Calculated properties

rev-vdW-DF2 run on TiNF3* decomposition to TiF3* + N* on the mixed N–Ti termination of TiN(100) (remark: the saddle has no imaginary mode on a rigid slab) finished: Ti-N separation at the saddle point for the dissociating bond = 2.79 Å, Bader charge on the adsorbate in the transition state (net) = -0.94 e, ZPE correction to the forward barrier = -0.03 eV